{"formula": "Hf3SSe3Te2", "sg": "Cm, #8", "xc": "PBE+D3(BJ)", "mean interlayer distance [Å]": 6.331}
{"formula": "As2Se3", "sg": "C2/m", "xc": "PBE+D3(BJ)", "mean interlayer distance [Å]": 6.565}
{"formula": "MoTiS4", "sg": "Pm, #6", "xc": "PBE+D3(BJ)", "mean interlayer distance [Å]": 5.765}
{"formula": "SnTiS2Se2", "sg": "Pm, #6", "xc": "PBE+D3(BJ)", "mean interlayer distance [Å]": 5.875}
{"formula": "SnZrSe2Te2", "sg": "Pm, #6", "xc": "PBE+D3(BJ)", "mean interlayer distance [Å]": 6.436}
{"formula": "Sn4HfS10", "sg": "C2/m, #12", "xc": "PBE+D3(BJ)", "mean interlayer distance [Å]": 5.799}
{"formula": "ReMoS2Se2", "sg": "Cm, #8", "xc": "PBE+D3(BJ)", "mean interlayer distance [Å]": 6.177}
{"formula": "WMoSe4", "sg": "C2/m, #12", "xc": "PBE+D3(BJ)", "mean interlayer distance [Å]": 6.378}
{"formula": "In2Al2Se3Te3", "sg": "Pm", "xc": "PBE+D3(BJ)", "mean interlayer distance [Å]": 9.779}
{"formula": "Sn2HfS6", "sg": "C2/m, #12", "xc": "PBE+D3(BJ)", "mean interlayer distance [Å]": 5.808}
{"formula": "SnTiS4", "sg": "C2/m, #12", "xc": "PBE+D3(BJ)", "mean interlayer distance [Å]": 5.579}
{"formula": "SnTaSe2S2", "sg": "Pm, #6", "xc": "PBE+D3(BJ)", "mean interlayer distance [Å]": 5.805}
{"formula": "alpha-AuSe", "xc": "PBE+D3(BJ)", "mean interlayer distance [Å]": 8.236}
{"formula": "GaIn3S4", "sg": "Cm, #8", "xc": "PBE+D3(BJ)", "mean interlayer distance [Å]": 7.969}
{"formula": "SnSSe", "sg": "P2/m, #10", "xc": "PBE+D3(BJ)", "mean interlayer distance [Å]": 5.928}
{"formula": "SnNbS4", "sg": "C2/m, #12", "xc": "PBE+D3(BJ)", "mean interlayer distance [Å]": 5.560}